DFT results

Q: What does r2SCAN ΔSCF on r2SCAN+rVV10 geometries give for a Cl atom (in BCl; bonded to B) of reacted BCl3 (split into BCl (on Mo) and 2 × Cl (on Mo)) on bare Mo(110) (coverage 0.89 per nm²) (remark: not checked against measurements; other products may be lower)?
A: The Cl 2p3/2 XPS chemical shift referenced to Cl bonded to B in the free BCl<sub>3</sub> molecule after addition of the adsorbate-free surface's work function is -3.61 eV, the initial-state contribution to the Cl 2p3/2 core-level shift relative to Cl bonded to B in gas-phase BCl<sub>3</sub>, with the work function of the adsorbate-free surface added is -0.77 eV and the final-state component ΔE<sub>final</sub> of the Cl 2p3/2 shift from Cl bonded to B in BCl<sub>3</sub> gas, after addition of the work function of the surface without adsorbate is -2.84 eV.

Task: estimate the r2SCAN ΔSCF on r2SCAN+rVV10 geometries result for a Cl atom (bonded to Al and 2 Ni of the surface) of reacted PCl3 (split into P (on Al and Ni) and 3 × Cl (on Al and Ni)) on bare NiAl(110) (coverage 1.08 per nm²) (remark: not checked against measurements; other products may be lower).
Answer: Cl 2p3/2 XPS chemical shift referenced to Cl bonded to P in the free PCl<sub>3</sub> molecule after addition of the adsorbate-free surface's work function -2.63 eV, initial-state contribution to the Cl 2p3/2 core-level shift relative to Cl bonded to P in gas-phase PCl<sub>3</sub>, with the work function of the adsorbate-free surface added 0.27 eV and final-state component ΔE<sub>final</sub> of the Cl 2p3/2 shift from Cl bonded to P in PCl<sub>3</sub> gas, after addition of the work function of the surface without adsorbate -2.90 eV

Q: What does r2SCAN ΔSCF on r2SCAN+rVV10 geometries give for a Cl atom (bonded to Sn) of intact adsorbed SnCl4 on bare RuAl(110) (coverage 1.00 per nm²) (remark: not checked against measurements; partly dissociated, with a bond stretched by over 18%; at best metastable, as a reacted form is lower; a charge-transfer final state, so the main line may lie higher)?
A: The Cl 2p3/2 XPS chemical shift referenced to Cl bonded to Sn in the free SnCl<sub>4</sub> molecule after addition of the adsorbate-free surface's work function is -3.52 eV and the final-state component ΔE<sub>final</sub> of the Cl 2p3/2 shift from Cl bonded to Sn in SnCl<sub>4</sub> gas, after addition of the work function of the surface without adsorbate is -2.21 eV.

Q: What does RPBE ΔSCF on r2SCAN+rVV10 geometries give for a Cl atom (in Cl2Mo; bonded to Mo, and to Ru of the surface; one of 2 alike) of the adsorbed product of the step MoCl3* → MoCl2* + Cl* (earlier: MoCl5 dissociates at its bond to Cl, then the fragment gives Cl to the face) on bare Ru(0001) (coverage 0.99 per nm²) (remark: not checked against measurements; the product may have lower forms)?
A: The Cl 2p3/2 XPS chemical shift referenced to Cl bonded to H in the free HCl molecule after addition of the adsorbate-free surface's work function is -3.78 eV.

Q: What does PBEsol ΔSCF on r2SCAN+rVV10 geometries give for a Cl atom (in Cl3Si; bonded to Si; one of 3 alike) of the adsorbed product of the step N-H* + SiCl4 → N-SiCl3* + HCl on β-Si3N4(0001) with 6.0 NH2 and 6.0 NH per nm² (coverage 0.67 per nm²) (remark: not checked against measurements; the product may have lower forms)?
A: The Cl 2p3/2 XPS chemical shift referenced to the Cl atom bonded to Si in the free SiCl<sub>4</sub> molecule is -2.17 eV.

Task: estimate the r2SCAN ΔSCF on r2SCAN+rVV10 geometries result for a Cl atom (bonded to Al of the surface) of reacted NbCl5 (split into Cl4Nb (on Al and O) and Cl (on Al)) on pristine (0001) facet of α-phase Al<sub>2</sub>O<sub>3</sub> (adsorbate coverage of 0.73 per nm²) (remark: not checked against measurements; other products may be lower).
Answer: Cl 2p3/2 core-level shift vs. the mean of the non-equivalent Nb-bonded Cl sites in gaseous NbCl<sub>5</sub> -2.86 eV, initial-state part of the Cl 2p3/2 shift (relative to Cl bonded to Nb in gaseous NbCl5, the mean over its unlike such atoms) -2.66 eV and final-state (screening) part of the Cl 2p3/2 shift (relative to Cl bonded to Nb in gaseous NbCl5, the mean over its unlike such atoms) -0.20 eV

Task: estimate the PBEsol ΔSCF on r2SCAN+rVV10 geometries result for a Cl atom (in Cl3Si; bonded to Si, and to Hf of the surface; one of 2 alike) of reacted SiCl4 (split into Cl3Si (on Hf and O) and Cl (on Hf)) on hydroxylated monoclinic HfO<sub>2</sub> (-111) facet with 2.3 terminal OH and 2.3 μ-OH groups per nm² (adsorbate coverage of 0.76 per nm²) (remark: not checked against measurements; other products may be lower).
Answer: Cl 2p3/2 XPS chemical shift referenced to the Cl atom bonded to Si in the free SiCl<sub>4</sub> molecule -1.97 eV

Q: What does r2SCAN ΔSCF on r2SCAN+rVV10 geometries give for a Cl atom (bonded to Mo, and to Ir of the surface; Cl-Mo 2.42 Å, Cl-surface Ir 2.44 Å) of intact adsorbed MoO2Cl2 on clean Ir(111) (adsorbate coverage of 0.98 per nm²) (remark: not checked against measurements; partly dissociated, with a bond stretched by over 18%; at best metastable, as a reacted form is lower)?
A: The Cl 2p3/2 XPS chemical shift referenced to Cl bonded to Mo in the free MoO<sub>2</sub>Cl<sub>2</sub> molecule after addition of the adsorbate-free surface's work function is -2.51 eV, the initial-state contribution to the Cl 2p3/2 core-level shift relative to Cl bonded to Mo in gas-phase MoO<sub>2</sub>Cl<sub>2</sub>, with the work function of the adsorbate-free surface added is 0.32 eV and the final-state component ΔE<sub>final</sub> of the Cl 2p3/2 shift from Cl bonded to Mo in MoO<sub>2</sub>Cl<sub>2</sub> gas, after addition of the work function of the surface without adsorbate is -2.83 eV.